Task: estimate the PW6B95-D3(BJ)//ωB97X-D3(BJ) result for the gas-phase protolysis Ru(CH2CHCH2)2(cod) + HCl → Ru(CH2CHCH2)(cod)Cl + CH3CHCH2 (cod: 1,5-cyclooctadiene) (remark: the same calculation in ωB97M-V missed its lab check on activation energies).
Answer: H(TS) − ΣH(isolated starting reactants) at 298 K for step 2 of 2 on the singlet path 59.9 kJ mol⁻¹

Task: estimate the ωB97M-V/SMD//B3LYP-D4 result for the third stable intermediate on the aqueous OH⁻ pathway for Si-N bond breaking in Si(NH2)3-NH2 as a cluster model of silicon nitride (1 further explicit water, etchant at 1 mol/L, associative path; at this point: adduct).
Answer: Wiberg bond order between the central Si and the leaving N 0.25, IAO partial charge of the central Si 1.73 e, IAO charge on the leaving N -0.79 e and Si-O WBO (newly formed bond) 0.67

Q: What does r2SCAN meta-GGA give for an In atom (with a share of the trapped electrons; neighbours O at 2.08, 2.12 and 2.13 Å; nearest metal Ga at 2.65 Å; 2.03 Å from the defect) at an O vacancy holding one H (charge -1; as H on metal; the missing O was bonded to 1 In, 1 Ga and 1 Zn; nearest metals Ga at 1.5 Å, Zn at 1.9 Å, In at 2.0 Å, Zn at 3.4 Å and Zn at 3.7 Å) in amorphous indium gallium zinc oxide with an atomic ratio of In:Ga:Zn = 2:1:2 (remark: such values missed their lab check, which had only other elements; a learned potential made the glass; it may ionize in a larger cell; metals trap two of the electrons, and in HSE06 such forms are almost never as stable as charge +1)?
A: The quadrupole coupling constant C_Q of ¹¹⁵In is -311 MHz and the EFG tensor asymmetry is 0.13.

Q: What does r2SCAN+rVV10 give for the etch step (*O)2SiF2 + Cl2(g) → (*O)SiClF2 + *OCl (Cl2 breaking the Si-O back bond; once the site has reacted with 1 HF) on α-quartz SiO2(10-10) with 7.6 × 10¹⁴ vicinal silanols cm⁻² (periodic slab with a lateral area of 1.31 nm²) (remark: this method missed its lab check on barriers; a lower path may exist)?
A: The ΔE‡ relative to the adsorbed reactants is 3.08 eV, the saddle-point energy relative to the separated-reactant asymptote is 2.70 eV, the Ea,rev is 0.77 eV and the effective barrier (largest energy rise from an earlier to a later state along the pathway) is 3.08 eV.

Task: estimate the r2SCAN meta-GGA result for an O atom (bonded to 1 In, 1 Ga and 1 Zn; 3.47 Å from the defect) at an O vacancy (charge +2; the missing O was bonded to 2 In and 2 Ga; nearest metals In at 2.2 Å, Ga at 2.3 Å, Ga at 2.4 Å, In at 2.7 Å and Ga at 3.3 Å) in InGaZnO4 in the amorphous state (remark: such values missed their lab check; a learned potential made the glass; the sign means little, as η is near 1).
Answer: ¹⁷O quadrupole coupling C_Q (eQV_zz/h) -4.34 MHz and EFG tensor asymmetry 0.98

Task: estimate the r2SCAN+rVV10 with HSE06 band edges result for an interstitial W atom in α-MoO3 (remark: a lower state may be missing; spin-orbit coupling matters here, and is left out; less sure for a partly filled d or f shell; a charge may not be stable; the host's gap is unsure).
Answer: ε(4+/3+) − Ev 1.76 eV and Ec − ε(4+/3+) 1.49 eV

Q: What does LC-ωPBE-D3(BJ)/SMD//B3LYP-D4 give for aqueous Ge-O scission with HF as the etching species (Ge(OH)-OGeOH cluster for GeO) (3 additional explicit water molecules, 1 M etchant, associative mechanism) (remark: this method missed its lab check)?
A: The G_rel of the reactant complex (RC) at 25 °C, with the infinitely separated reactants set to zero is 21.6 kJ mol⁻¹, the relative Gibbs energy of intermediate 1 (adduct, 25 °C, separated reactants = 0) is -32.5 kJ mol⁻¹, the ΔG‡ of TS2 (2 H transfers) measured from the separated reactants at 25 °C is -14.4 kJ mol⁻¹, the Gibbs free energy of the second intermediate (adduct) relative to the separated reactants at 25 °C is -23.8 kJ mol⁻¹, the ΔG(TS3, H transfer) vs. separated reactants at 25 °C is -22.9 kJ mol⁻¹ and the ΔG(INT3, adduct) vs. separated reactants at 25 °C is -25.9 kJ mol⁻¹.

Q: What does rev-vdW-DF2 give for CH3C(CH2)OH adsorbed on Ir(100)?
A: The shortest C-Ir distance (adsorbate C, surface Ir) is 2.11 Å, the shortest O-Ir distance (adsorbate O, surface Ir) is 2.27 Å, the longest C-C bond length in the adsorbate is 1.51 Å and the d_C–O of the adsorbed species is 1.48 Å.

Task: estimate the DFT (PBEsol) result for KNbO3 in its perovskite form ((110)-oriented film under +2% epitaxial strain, P1 symmetry, pseudocubic axes a ≤ b, monodomain at 0 K and fixed strain) (remark: the same calculation in r2SCAN+rVV10 missed its lab check; functionals give different space groups; the cell is polar, so this may be a frozen ferroelectric's response; one mode may be slightly unstable).
Answer: large-signal out-of-plane permittivity over ±1 MV/cm 46.7, change in out-of-plane polarization from 0 to 1 MV/cm, for the stiffer sign of the field 3.84 μC/cm² and out-of-plane energy storage density at 1 MV/cm (stiffer polarity) 1.90 J/cm³

Q: What does harmonic transition-state theory on r2SCAN+rVV10//rev-vdW-DF2 give for the reaction Ru(CH3)Cp(CO)2* → Ru(CH3)(CO)2* + (Cp)* on Ru(0001) precovered with 10.1 H per nm² (simulation cell of 1.59 nm² in the surface plane) (remark: the same calculation in rev-vdW-DF2 missed its lab check on clean surfaces' barriers; the search may have missed a lower arrangement of the layer; DFT didn't follow the whole path; may be too fast, as any rise to the separated fragments isn't counted)?
A: The base-10 logarithm of the forward reaction rate constant in s⁻¹ at 200 °C is 6.0, the base-10 logarithm of the forward reaction rate constant in s⁻¹ at 300 °C is 7.5, the base-10 logarithm of the forward reaction rate constant in s⁻¹ at 400 °C is 8.5 and the log10 of the reactive sticking coefficient at 300 °C, neglecting site blocking by the layer is 0.0.

Task: estimate the HSE06 hybrid DFT result for Zn incorporated on the Ga sublattice neighboring B incorporated on the Ga sublattice in GaN (most stable geometry for each charge state) (remark: not checked against measurements).
Answer: V_rel (q = -1, EF = VBM) -11.6 Å^3, defect relaxation volume in charge state -1 at EF = E_CBM -17.7 Å^3, dE_f/dε_∥ ((001) biaxial strain, tension positive, charge state -1, EF = E_VBM) 240 meV/%, lowest slope of formation energy vs. tensile strain among defect orientations, uniaxial stress along [100], charge -1, Fermi level at the valence band maximum 68 meV/% and max. dE_f/dε over orientations (uniaxial stress ∥ [100], tensile ε > 0, q = -1, EF = E_VBM) 91 meV/%

Task: estimate the HSE06 on r2SCAN+rVV10 geometries result for polar orthorhombic (Pca21) ZrO2 with Ce on 6.25% of the cation sites ((111) film at +1% biaxial strain, one quasi-random Zr30Ce2O64 cell, uniform polarization reversal with oxygen crossing the cation planes, through Pbcm).
Answer: calculated bandgap (at the transition state) 3.92 eV

Q: What does r2SCAN meta-GGA give for Cr incorporated on the Ti sublattice in anatase TiO2 (I4_1/amd) (total magnetic moment 2 μB for q = +2 and 1 μB for q = +1) (remark: the same atoms are lower as another defect; the spin is unsure; the host also self-traps holes; such energies were too low in their lab check)?
A: The optical ionization energy (vertical) for hole detrapping from charge +2 is 1.08 eV.

Task: estimate the rev-vdW-DF2 result for an ordered monolayer of the carboxylic acid C9H18O2 (R-COOH → RCOO* + ½ H2, R = octyl) on bare Ta(110) (3.72 molecules per nm², 2 per cell) (remark: this kind of calculation missed its lab check; such tilts were far too large; a carboxylate has bent over, and binds through its carbon too).
Answer: mean chain tilt from the substrate normal 50.5 deg

Q: What does RPBE on rescaled r2SCAN geometries give for the H-N interstitial pair in cubic Rh (Fm-3m) (supercell, N_sites = 108) (remark: not checked against measurements)?
A: The maximum binding energy among the configurations examined (attraction positive) is -0.012 eV.

Task: estimate the HSE06 hybrid DFT result for C incorporated on the P sublattice in tetragonal InAlP2 (P-4m2) (μi = μi(pure element) for every species) (remark: not checked against measurements).
Answer: formation energy ΔEf with the Fermi level at the center of the bandgap 2.61 eV, most stable charge state with the Fermi level at midgap -1 e and formation energy in the -1 charge state with the Fermi level at the valence band maximum 3.75 eV

Task: estimate the PBE0-D3(BJ)//ωB97X-D3(BJ) result for the gas-phase dissociation Pt(MeCp)HMe2 → PtHMe2 + MeCp (remark: not checked against measurements).
Answer: bond strength (BDE, 0 K) 3.27 eV

Q: What does HSE06 hybrid DFT give for an interstitial Mn atom in GaP (remark: a lower state may be missing; this method missed its lab check on levels)?
A: The PL FWHM (300 K, hole capture, initial charge +1) is 0.26 eV.

Q: What does B3LYP-D4/C-PCM give for the transition state in the aqueous oxidation of the Ge-H bond of GeH2(GeH3)-H (a cluster model of germanium) by ClO⁻ (3 further explicit waters, etchant at 1 mol/L, one-step oxidation; at this point: Ge-O forms, H-O forms, Ge-H breaks and O-Cl breaks)?
A: The length of the Ge–H bond to the leaving group is 1.656 Å, the imaginary frequency magnitude is 638 cm⁻¹, the bond-forming Ge–O distance is 2.915 Å and the bond angle between the attacking and departing groups is 8 deg.

Q: What does HSE06 hybrid DFT give for the N vacancy neighboring C incorporated on the N sublattice in hexagonal BN (at the measured lattice, charge +1, spin 1/2, about Cs symmetry, nucleus: N with 3 B at 1.44 to 1.45 Å, 2.58 Å from the atom with the most spin)?
A: The ¹⁴N HFC principal value Aii (lowest in magnitude) is -0.34 MHz, the nitrogen-14 hyperfine interaction tensor eigenvalue with the middle absolute value is -0.86 MHz, the principal ¹⁴N hyperfine coupling constant of largest magnitude is 3.34 MHz and the core polarisation term of the ¹⁴N isotropic HFCC is -1.36 MHz.

Task: estimate the r2SCAN+rVV10 result for an I atom (bonded to Ti, and to Si of the surface) of intact adsorbed TiI4 on adsorbate-free (111) surface of CoSi2 with Si/Co/Si as its top three atomic layers (coverage = 0.91/nm2) (remark: partly dissociated, with a bond stretched by over 18%; at best metastable, as a reacted form is lower).
Answer: internuclear distance of the iodine-titanium bond 2.70 Å, iodine–silicon bond distance to the surface 2.83 Å and height h above the top non-H atom of the adsorbate-free slab 2.8 Å

Q: What does LAK on r2SCAN geometries give for an O atom (neighbours Ga at 1.90 Å (which has 4 O), Zn at 1.92 Å (4 O), Ga at 1.95 Å (5 O), Zn at 2.40 Å (4 O); 2.44 Å from the defect) at interstitial H (charge -1; as H on metal; nearest metals Ga at 1.7 Å, Zn at 1.9 Å, Zn at 2.6 Å, Ga at 3.1 Å and Ga at 3.3 Å) in amorphous indium gallium zinc oxide with an atomic ratio of In:Ga:Zn = 1:4:1 (remark: such values missed their lab check; a learned potential made the glass; usually not the lowest form at this charge)?
A: The ¹⁷O quadrupole coupling C_Q (eQV_zz/h) is 4.30 MHz and the EFG tensor asymmetry is 0.51.

Task: estimate the r2SCAN+rVV10 result for the band of the antisymmetric stretch of H bonded to Mo and Si (mixed with the symmetric stretch of H bonded to Mo and Si; 2 modes per cell) at the reacting site after the step SiH4 → SiH3* + H* on Mo(110) (clean) (lateral cell size 1.1 nm²) (remark: the product may have lower forms).
Answer: proportion of the band due to the named motion 60 %

Q: What does DD-RSH-CAM give for Be incorporated on the Zr sublattice in HfZrO4 (Cmmm)?
A: The ε(3+/2+) − Ev is 1.64 eV, the Ec − ε(3+/2+) is 4.88 eV, the ε(2+/2-) − Ev is 2.01 eV and the Ec − ε(2+/2-) is 4.51 eV.